Formula	System	Functional	Remark	Result
gaseous Ni(allyl)	name: (allyl)nickel	ωB97M-V//ωB97X-D3(BJ)	not checked against measurements; spin-contaminated	VIE 6.87 eV
NH3* + I* → NH2* + HI* on TiN(100) (N/Ti termination)	-	harmonic transition-state theory on rev-vdW-DF2	this method missed its lab check on barriers; a lower minimum lies just before the saddle	common logarithm of the rate constant of the forward reaction in s⁻¹ per site, at 200 °C and unit coverages -6.4; common logarithm of the rate constant of the forward reaction in s⁻¹ per site, at 300 °C and unit coverages -3.0; common logarithm of the rate constant of the forward reaction in s⁻¹ per site, at 400 °C and unit coverages -0.6
bare tungsten(110)	reaction HfI4 → HfI4* (between the inhibitors) at a full inhibitor layer of (dimethylamino)trimethylsilane (bound by SiMe3(NMe2) → SiC5H14N* + ½ H2; 2.0 per nm²), 1.48 nm² supercell, gas pressure 10 Pa	transition-state theory on r²SCAN+rVV10	not checked against measurements; from a constrained structure, not a true saddle; other bonds change too; the inhibitors move aside, over an unknown barrier; the top may be a constrained point on the way into the layer; with estimated vibrations	log10(k_rev/s⁻¹) at 250 °C -11.8
In-doped Ge (Fd-3m, 3.12 at.% substitutional In, 1.4×10²¹ cm⁻³)	periodically doped with neutral impurities, r2SCAN cell parameters from before doping, excluding SOC, CB edge read at the L point	HSE06 on r²SCAN geometries	not checked against measurements	E_c(Γ) − E_CBM in the undoped host -0.047 eV; Δ(E_Γ − E_c) of the Γ conduction valley on doping 0.011 eV; energy above the CBM of the electron valley 0.81 of the way from the zone center to X, without doping 0.323 eV; (E_Δ − E_c)_doped − (E_Δ − E_c)_undoped for the conduction valley at k = 0.81 ΓX -0.024 eV
WF3 on Si-terminated tetragonal WSi2(112)	-	detailed balance with unit sticking on RPBE//rev-vdW-DF2	the same calculation in rev-vdW-DF2 missed its lab check on binding energies; some starts fell apart, so it may be short-lived	base-10 logarithm of the desorption rate constant in s⁻¹ at 200 °C -11.3; base-10 logarithm of the desorption rate constant in s⁻¹ at 300 °C -6.2; base-10 logarithm of the desorption rate constant in s⁻¹ at 400 °C -2.6
N ingress at the Si-terminated (10-12) face of TaSi2	1.0 N atoms/nm², from the lowest-energy site within 2.15 Å below the surface to the lowest-energy site at a depth of 2.15–4.3 Å	RPBE + harmonic transition-state theory on rescaled rev-vdW-DF2 geometries and vibrations	not checked against measurements; rough, as the saddle is mainly a motion of other atoms; the saddle leads to a state with a displaced host atom	log₁₀ k (T = 200 °C, k in s⁻¹) 0.0; log₁₀ k (T = 300 °C, k in s⁻¹) 2.3; log₁₀ k (T = 400 °C, k in s⁻¹) 3.9
gaseous ScCl2(SH)⁺	doublet, cation of: dichloro(sulfanyl)scandium	ωB97X-D3(BJ)	-	zero-point vibrational energy (ZPVE) 0.299 eV; lowest harmonic frequency 30 1/cm; highest vibrational frequency in the harmonic approximation 2692 1/cm
monoclinic HfO2	S incorporated on the O sublattice, charge +1, spin 1/2, on the O site with 3 Hf at a mean 2.08 Å, about C1 symmetry, nucleus: O with 3 Hf at 2.06 to 2.23 Å and 1 S at 2.35 Å, 2.35 Å from the atom with the most spin	HSE	this charge is never the stable one	p-orbital spin population in the atom's PAW sphere 0.234 electrons
isolated nickel adatom on an unsupported 2H-WSe2 monolayer	-	HSE	not checked against measurements	binding energy of the free neutral atom to the sheet (positive if bound) 1.35 eV
amorphous In-Ga oxide (In:Ga = 1:1)	O atom (bonded to 3 In and 1 Ga; 2.75 Å from the defect) at interstitial H (charge -1; as H on metal; nearest metals Ga at 1.7 Å, Ga at 2.2 Å, In at 2.3 Å, In at 2.9 Å and Ga at 3.1 Å)	r²SCAN	such values missed their lab check; a learned potential made the glass; usually not the lowest form at this charge; includes a lasting rearrangement of the glass	C_Q (e²qQ/h) of ¹⁷O -2.76 MHz; asymmetry η_Q of the quadrupole coupling tensor 0.13
gaseous SiHFBrI	name: bromofluoroiodosilane	binary-encounter-Bethe (BEB) theory on Hartree-Fock orbitals with an ωB97M-V threshold	not checked against measurements	σ_max (total electron-impact ionization) 12.3 Å²; electron kinetic energy at the ionisation cross-section peak (E_peak) 65 eV
MoCl5(ads) on CH3-precovered Mo(110) with a CH3 areal density of 7.1 × 10^14 cm⁻²	slab area 1.12 × 10⁻¹⁴ cm² per cell	rev-vdW-DF2	the layer rearranges into a higher form than its reference, and a lower one may exist	net charge of the adsorbed species by Bader analysis -1.65 e; work-function difference between the surface with and without the adsorbate 1.55 eV; highest unscaled harmonic adsorbate frequency ω_max 365 1/cm
Si-I	Zr interstitial, charge +1, spin 3/2, about Td symmetry, nucleus: Si with 4 Si at 2.35 to 2.36 Å, 6.1 Å from the atom with the most spin, mean of 24 alike	r²SCAN on HSE06 geometries	-	net spin within the atom's Voronoi cell 0.011 electrons
ion-pair production in the gas phase (e + ZrCl3 → ZrCl2⁺ + Cl⁻ + e)	-	B2GP-PLYP-D3(BJ)//ωB97X-D3(BJ)	not checked against measurements	0 K thermochemical limit for the reaction 9.01 eV
the reaction C2H4* → 2 CH2* on Si-terminated NiSi2(111)	-	RPBE//rev-vdW-DF2	not checked against measurements	reaction energy E_rxn, non-interacting separate adsorbates 1.06 eV
amorphous multicomponent oxide with In, Ga and Zn cations in a mole ratio of 5:1:6	Zn atom (bonded to 5 O; 2.93 Å from the defect) at interstitial H (charge -1; as a hydroxyl; nearest metals Zn at 2.1 Å, In at 2.4 Å, Zn at 2.5 Å, Zn at 2.6 Å and Zn at 2.9 Å)	r²SCAN	such values missed their lab check; a learned potential made the glass; the structure isn't a minimum in HSE06; it may ionize in a larger cell; metals trap two of the electrons, and in HSE06 such forms are almost never as stable as charge +1; includes a lasting rearrangement of the glass; the sign means little, as η is near 1	⁶⁷Zn quadrupolar coupling constant C_Q -17.6 MHz; asymmetry η_Q of the quadrupole coupling tensor 0.90
cubic SrTiO3	W incorporated on the Ti sublattice, chemical potentials referenced to the elemental phases	HSE	a hybrid suits this metal reservoir poorly; not checked against measurements	energy of defect formation with the Fermi level at the gap centre 1.07 eV; most stable charge state with the Fermi level at midgap 2 e; formation energy E_f of the defect with charge +2 for a Fermi level at the top of the valence band -2.26 eV
ferroelectric LiNbO3	Sb incorporated on the Li sublattice	r²SCAN with HSE06 band edges	such peaks were too low in GaN	emission peak energy for radiative hole capture in charge state +2 1.85 eV
removal of one fluorine atom from an isolated TiF2(NH2) molecule to leave TiF(NH2)	-	ωB97M-V//ωB97X-D3(BJ)	not checked against measurements	D_0 6.46 eV
(0001) face of ruthenium with 25% of its hcp hollows filled by oxygen in a 2×2 superstructure	surface O atom (bonded to 3 Ru, and to Zr of the adsorbate; 0.2 Å above the adsorbate-free surface's top heavy atom) beside intact adsorbed ZrCl4, surface coverage 0.99 nm⁻²	r²SCAN on r²SCAN+rVV10 geometries	-	ground-state Bader charge of O -1.07 e; Bader charge of O with the core hole (hole charge included) -0.74 e
isolated B adatom on Ag(111)	-	RPBE	not checked against measurements	ΔE_ads from the free atom (negative = exothermic) -2.806 eV
model 2 of the a-SiO2/a-InGaZnO4 interface with a nearby oxygen vacancy	0.5 Å deep in the a-SiO2 layer measured from interface 2, bonded to 1 Si and 2 Zn	HSE	one site in one model; includes a wider rearrangement of the stack; not converged with the cell's size; this method missed its lab check	defect effective U parameter centered on charge state +1 -1.02 eV
Si-Ge bond breaking by F⁻(aq) in SiGe modeled as a SiH2(GeH3)-GeH3 cluster	3 extra explicit H2O, [etchant] = 1 M, associative pathway	PBE0-D3(BJ)/SMD//B3LYP-D4	this method missed its lab check	Gibbs free energy of the reactant complex relative to the separated reactants at 25 °C 34.1 kJ mol⁻¹; free energy of the Si–F bond-forming transition state TS1 relative to the isolated reactants at 25 °C 60.5 kJ mol⁻¹; Gibbs free energy of the first intermediate (adduct) relative to the separated reactants at 25 °C 52.8 kJ mol⁻¹; relative free energy of the bond-cleaved second intermediate bearing a new group on its center (25 °C, sum of isolated reactants set to zero) 78.2 kJ mol⁻¹; relative free energy ΔG of the bond-cleaved intermediate Int3 bearing a new group on the centre at 25 °C (separated reactants taken as zero) 77.3 kJ mol⁻¹; ΔG(isolated reactants → H-transfer TS4) at 25 °C 87.0 kJ mol⁻¹
a shorted capacitor of tetragonal (P4mm) KNbO3 (001) between VO2-ended SrVO3(001) electrodes	17 cation planes thick, ending in KO, cubic perovskite SrVO3 strained to fit the film, abrupt single-domain model, planes counted from the interface that the polarization points away from	r²SCAN+rVV10	not checked against measurements	mean QTAIM charge of the cations in cation plane 7 0.83 e; mean QTAIM charge of the cations in cation plane 8 2.85 e; mean QTAIM charge of the cations in cation plane 9 0.83 e; mean QTAIM charge of the cations in cation plane 10 2.85 e; mean QTAIM charge of the cations in cation plane 11 0.83 e; mean QTAIM charge of the cations in cation plane 12 2.85 e
m-ZrO2 (001) slab in vacuum (P21/c, 6 cation layers)	surface loading of 2 HF for every 27 Å² of each face	one-shot HSE06 on r²SCAN+rVV10 orbitals and geometries	not checked against measurements; sensitive to the arrangement of H	IE shift vs. bare film (from bulk E_v, avg. of both faces) -0.27 eV
otherwise H-covered 4H-SiC(000-1)	reaction SiHCl3(g) → SiHCl2* + Cl* (dissociative adsorption) at two neighbouring top atoms (bare C and bare C), 0.98 nm² cell	rev-vdW-DF2//r²SCAN+rVV10	not checked against measurements	adsorption energy of the reactant before it reacts (negative values mean binding) -0.38 eV; energy of reaction, from isolated reactants to product -2.93 eV
the gas-phase reaction Si(OCH3)3(CH2CH2CH3) + Si(OH)(NH2)3 → Si(NH2)3(OSi(OCH3)2(CH2CH2CH3)) + CH3OH	second reactant: a molecular model of a silanol on nitride; surface modeled: silicon nitride	r²SCAN-D4//ωB97X-D3(BJ)	not checked against measurements	298 K reaction enthalpy -26.9 kJ mol⁻¹
two-atom system of uncharged Zn and Sn in free space	lowest-energy state found, classical scattering from the repulsive branch, as a function of c.m. collision energy	scalar-relativistic Hartree-Fock	not checked against measurements	MTCS at 100 eV 4.47 Å²; MTCS at 300 eV 2.88 Å²; MTCS at 1000 eV 1.56 Å²; MTCS at 3000 eV 0.824 Å²
α-cristobalite SiO2 (101) with silanol number α_OH = 4.9 nm⁻² (single silanols)	O atom (in C13H17HfO4; bonded to C and O; one of 2 alike) of the adsorbed product of the step O-Hf(MeCp)2(OMe)* + O3 → O-Hf(MeCp)(OMe)(MeCpO3)* (earlier: Hf(MeCp)2Me(OMe) binds at O-H and loses Me as CH4), surface coverage 0.61 nm⁻²	HSE06 ΔSCF on r²SCAN+rVV10 geometries	not checked against measurements; the product may have lower forms; less sure, as electrons probably drifted into a level that the hole pulls down	chemical shift ΔE_b of the oxygen 1s binding energy relative to oxygen bonded to oxygen in O3 vapour -2.62 eV
one Ru atom on substrate-free monolayer 1H-WSe2 with a W-centred vacancy including three of its first-shell Se atoms (cut from the top face)	relaxed adsorption geometry, approach from above, periodic sheet of 77 atoms	r²SCAN+rVV10	-	highest occupied level relative to vacuum on the atom side -5.18 eV; LUMO energy referenced to vacuum at the atom-bearing face -4.72 eV
one In atom on substrate-free monolayer 1H-WSe2 with an isolated O_Se point defect in the top Se sublayer	relaxed adsorption geometry, approach from above, periodic sheet of 81 atoms	r²SCAN+rVV10	the spin state depends on the k-mesh	highest occupied level relative to vacuum on the atom side -3.55 eV; LUMO energy referenced to vacuum at the atom-bearing face -3.48 eV
gaseous MoCl5(OH)⁻	doublet, anion of: pentachloro(hydroxo)molybdenum	ωB97X-D3(BJ)	-	Hirshfeld charge on Mo 0.65 e; minimum Hirshfeld atomic charge q(Cl) -0.38 e; highest Hirshfeld charge on any Cl atom -0.24 e; charge on the hydroxy group from Hirshfeld population analysis -0.13 e; Hirshfeld atomic spin population of molybdenum 0.82; minimum stockholder (Hirshfeld) spin population at an individual Cl atom -0.01